Computed values

Zn4MgO5 (No. 156), substitutional Cl impurity at the O site, 1b site (1/3, 2/3, 0.82) by HSE06 hybrid DFT → trap level Et − Ev (0/1+) 2.67 eV, trap depth Ec − Et (0/1+) 0.05 eV
monoclinic ZrO2, substitutional Ta impurity at the Zr site by HSE06 hybrid DFT (remark: further charges may be stable) → trap level Et − Ev (0/1+) 4.53 eV, trap depth Ec − Et (0/1+) 0.68 eV
SI2O6 (No. 15), Li interstitial by r2SCAN+rVV10 with HSE06 band edges (remark: further charges may be stable) → trap level Et − Ev (0/1+) 2.08 eV, trap depth Ec − Et (0/1+) 1.00 eV
Al2Ge2O7 (C2/c), Al vacancy by r2SCAN with HSE06 band edges (remark: further charges may be stable) → trap level Et − Ev (3-/2-) 3.52 eV, trap depth Ec − Et (3-/2-) 2.10 eV
wurtzite InN (No. 186), substitutional Ce impurity at the In site by r2SCAN with HSE06 band edges (remark: further charges may be stable; Its formation energy is below zero at every Fermi level, so either the crystal takes up this defect in bulk, or a competing phase that would limit it isn't listed) → trap level Et − Ev (0/1+) 0.67 eV, trap depth Ec − Et (0/1+) 0.00 eV
defect chalcopyrite Ga2ZnS4 (No. 82), substitutional Al impurity at the Zn site by HSE06 hybrid DFT (remark: further charges may be stable) → trap level Et − Ev (1-/1+) 3.46 eV, trap depth Ec − Et (1-/1+) 0.08 eV
Hg3ZnS4 (P-43m), Li on Zn's site by DD-RSH-CAM → trap level Et − Ev (1-/1+) 0.39 eV, trap depth Ec − Et (1-/1+) 0.89 eV
ZrInCuSe3 (No. 63), Cu vacancy by HSE06 hybrid DFT → trap level Et − Ev (1-/0) 0.00 eV, trap depth Ec − Et (1-/0) 0.79 eV